pristine wurtzite ZnO(10-10), surface Zn atom (bonded to 3 O, and to N of the adsorbate; 0.1 Å below the adsorbate-free surface's top heavy atom) beside the adsorbed product of the step SiH(NMe2)3 → SiH(NMe2)2* + NMe2*, coverage 0.75 × 10¹⁴ cm⁻² / r2SCAN ΔSCF on r2SCAN+rVV10 geometries (remark: its lab check passed, but had no case like this; the product may have lower forms) / Zn 2p3/2 BE shift from the substrate signal: 1.09 eV / initial-state contribution to the Zn 2p3/2 core-level shift relative to the substrate peak: 1.11 eV / final-state term of ΔEB(Zn 2p3/2) relative to the substrate peak: -0.02 eV